Calculated properties

Formula; Case; Functional; Remark; Energy relative to the wurtzite film [meV per formula unit]
layered hexagonal (held flat) AlN with Zn on 8.33% of the cation sites and Si on 8.33% of the cation sites; clamped to the wurtzite phase's (0001) plane at -3% biaxial strain, one quasi-random Al40Zn4Si4N48 cell; r2SCAN; not checked against measurements; 683.9
AlN:Ca,Si (8.33 and 8.33 cat%, respectively), layered hexagonal structure with the layers fixed flat; on a wurtzite-phase (0001) template at +3% epitaxial strain, single quasirandom Al40Ca4Si4N48 supercell; r2SCAN+rVV10; not checked against measurements; 253.9
layered hexagonal (held flat) AlN with Gd on 16.7% of the cation sites; clamped to the wurtzite phase's (0001) plane at +2% biaxial strain, one quasi-random Al40Gd8N48 cell; r2SCAN+rVV10; not checked against measurements; 311.1
layered hexagonal phase of Al0.67Sc0.33N with a gallium cation fraction of 16.7%, constrained to stay flat; on a wurtzite-phase (0001) template at +1% epitaxial strain, single quasirandom Al24Sc16Ga8N48 supercell; PBEsol; not checked against measurements; 172.3
layered hexagonal phase of AlN with a lutetium cation fraction of 16.7%, constrained to stay flat; on a wurtzite-phase (0001) template at +2% epitaxial strain, single quasirandom Al40Lu8N48 supercell; r2SCAN+rVV10; not checked against measurements; 250.1
layered hexagonal phase of GaN with an yttrium cation fraction of 16.7%, constrained to stay flat; on a wurtzite-phase (0001) template at -3% epitaxial strain, single quasirandom Ga40Y8N48 supercell; HSE06 on r2SCAN+rVV10 geometries; not checked against measurements; 538.3
layered hexagonal phase of AlN with a scandium cation fraction of 8.33%, constrained to stay flat; on a wurtzite-phase (0001) template at +1% epitaxial strain, single quasirandom Al44Sc4N48 supercell; r2SCAN+rVV10; not checked against measurements; 304.0
layered hexagonal (held flat) GaN with Gd on 16.7% of the cation sites; clamped to the wurtzite phase's (0001) plane at +3% biaxial strain, one quasi-random Ga40Gd8N48 cell; PBEsol; not checked against measurements; 312.7
hexagonal layered ZnO with the atomic layers fixed flat; epitaxial constraint: wurtzite-phase (0001), biaxial strain -2%; PBEsol; not checked against measurements; 367.3
layered hexagonal phase of Al0.67Sc0.33N with a boron cation fraction of 8.33%, constrained to stay flat; on a wurtzite-phase (0001) template at -2% epitaxial strain, single quasirandom Al28Sc16B4N48 supercell; PBEsol; not checked against measurements; 234.1
layered hexagonal phase of AlN with a scandium cation fraction of 41.7%, constrained to stay flat; on a wurtzite-phase (0001) template at +1% epitaxial strain, single quasirandom Al28Sc20N48 supercell; LDA; not checked against measurements; 52.8
layered hexagonal phase of Al0.75Sc0.25N with an yttrium cation fraction of 16.7%, constrained to stay flat; on a wurtzite-phase (0001) template at 0% epitaxial strain, single quasirandom Al28Sc12Y8N48 supercell; r2SCAN; not checked against measurements; 246.4
layered hexagonal phase of GaN with a gadolinium cation fraction of 8.33%, constrained to stay flat; on a wurtzite-phase (0001) template at -3% epitaxial strain, single quasirandom Ga44Gd4N48 supercell; r2SCAN+rVV10; not checked against measurements; 597.7
layered hexagonal phase of ZnO with a magnesium cation fraction of 16.7%, constrained to stay flat; on a wurtzite-phase (0001) template at +1% epitaxial strain, single quasirandom Zn40Mg8O48 supercell; r2SCAN+rVV10; not checked against measurements; 172.3
layered hexagonal (held flat) AlN with In on 16.7% of the cation sites; clamped to the wurtzite phase's (0001) plane at +1% biaxial strain, one quasi-random Al40In8N48 cell; r2SCAN+rVV10; not checked against measurements; 436.1
layered hexagonal phase of GaN with a scandium cation fraction of 50%, constrained to stay flat; on a wurtzite-phase (0001) template at 0% epitaxial strain, single quasirandom Ga24Sc24N48 supercell; HSE06 on r2SCAN+rVV10 geometries; not checked against measurements; 183.3
layered hexagonal phase of AlN with a lanthanum cation fraction of 8.33%, constrained to stay flat; on a wurtzite-phase (0001) template at +3% epitaxial strain, single quasirandom Al44La4N48 supercell; PBEsol; not checked against measurements; 225.4
layered hexagonal phase of GaN with a boron cation fraction of 4.17%, constrained to stay flat; on a wurtzite-phase (0001) template at -3% epitaxial strain, single quasirandom Ga46B2N48 supercell; PBEsol; not checked against measurements; 610.2
AlN:Mg,Ta (16.7 and 8.33 cat%, respectively), layered hexagonal structure with the layers fixed flat; on a wurtzite-phase (0001) template at +2% epitaxial strain, single quasirandom Al36Mg8Ta4N48 supercell; PBEsol; not checked against measurements; 151.9
layered hexagonal phase of GaN with a scandium cation fraction of 16.7%, constrained to stay flat; on a wurtzite-phase (0001) template at +2% epitaxial strain, single quasirandom Ga40Sc8N48 supercell; r2SCAN; not checked against measurements; 350.0
layered hexagonal phase of ZnO with a magnesium cation fraction of 33.3%, constrained to stay flat; on a wurtzite-phase (0001) template at 0% epitaxial strain, single quasirandom Zn32Mg16O48 supercell; HSE06 on r2SCAN+rVV10 geometries; not checked against measurements; 237.1
layered hexagonal phase of GaN with a lanthanum cation fraction of 8.33%, constrained to stay flat; on a wurtzite-phase (0001) template at +3% epitaxial strain, single quasirandom Ga44La4N48 supercell; r2SCAN+rVV10; not checked against measurements; 392.1
layered hexagonal (held flat) AlN; clamped to the wurtzite phase's (0001) plane at +1% biaxial strain; r2SCAN+rVV10; not checked against measurements; 356.3
layered hexagonal phase of GaN with a lanthanum cation fraction of 16.7%, constrained to stay flat; on a wurtzite-phase (0001) template at -2% epitaxial strain, single quasirandom Ga40La8N48 supercell; HSE06 on r2SCAN+rVV10 geometries; not checked against measurements; 458.5
layered hexagonal phase of AlN with a boron cation fraction of 4.17%, constrained to stay flat; on a wurtzite-phase (0001) template at 0% epitaxial strain, single quasirandom Al46B2N48 supercell; r2SCAN+rVV10; not checked against measurements; 426.3
layered hexagonal phase of Al0.67Sc0.33N with a gallium cation fraction of 8.33%, constrained to stay flat; on a wurtzite-phase (0001) template at +2% epitaxial strain, single quasirandom Al28Sc16Ga4N48 supercell; PBEsol; not checked against measurements; 96.4
layered hexagonal phase of Al0.75Sc0.25N with a gallium cation fraction of 16.7%, constrained to stay flat; on a wurtzite-phase (0001) template at -1% epitaxial strain, single quasirandom Al28Sc12Ga8N48 supercell; LDA; not checked against measurements; 369.6
layered hexagonal (held flat) AlN with In on 8.33% of the cation sites; clamped to the wurtzite phase's (0001) plane at -1% biaxial strain, one quasi-random Al44In4N48 cell; LDA; not checked against measurements; 532.4
layered hexagonal phase of GaN with an indium cation fraction of 33.3%, constrained to stay flat; on a wurtzite-phase (0001) template at -1% epitaxial strain, single quasirandom Ga32In16N48 supercell; HSE06 on r2SCAN+rVV10 geometries; not checked against measurements; 563.1
layered hexagonal (held flat) AlN with La on 16.7% of the cation sites; clamped to the wurtzite phase's (0001) plane at +1% biaxial strain, one quasi-random Al40La8N48 cell; PBEsol; not checked against measurements; 370.9
layered hexagonal (held flat) GaN with Y on 8.33% of the cation sites; clamped to the wurtzite phase's (0001) plane at +2% biaxial strain, one quasi-random Ga44Y4N48 cell; HSE06 on r2SCAN+rVV10 geometries; not checked against measurements; 421.5
layered hexagonal (held flat) GaN with B on 8.33% of the cation sites; clamped to the wurtzite phase's (0001) plane at +3% biaxial strain, one quasi-random Ga44B4N48 cell; PBEsol; not checked against measurements; 372.5